Computed values

formula	symmetry	system	method	remark	result	measured
rhombohedral In2Al5As4Sb3	#160	lattice parameters set to Ga2Al5As4Sb3 values	DFT-HSE06	-	calculated smallest valence-to-conduction band gap at the same k-point 0.546 eV	-
rhombohedral Zn2In3GaO8	#166	-	r2SCAN+D4	doubtful	directionally averaged hole effective mass (harmonic mean) 1.475 m_e	-
Be5Se2Te3	I-4m2	at 3 GPa	DFT-PBEsol	-	calculated smallest valence-to-conduction band gap at the same k-point 1.679 eV	-
rhombohedral ZnHfO3	#161	-	MACE-MPA-0 (machine-learned potential)	doubtful; without LO-TO splitting	ω_max(Γ) 723 cm^-1	-
tetragonal CdHg2ZnTe4	#115	-	GAM	-	E_f -0.2 eV per atom	-
tetragonal Hf2ZnIn	#123	-	PET-MAD-S 1.6 (machine-learned potential)	-	bulk modulus B 98 GPa	-
trigonal TaWS2Se2	#156	-	rVV10	-	average volume per atom 21 Å³ per atom	-
gallium(III) nitride	-	uniaxial strain ε = +2.4% along [11-20]	G0W0+BSE	-	n(589 nm) with excitonic effects 2.545	unstrained GaN (wurtzite, P63mc): refractive index 2.4 (at 555 nm, 300 K)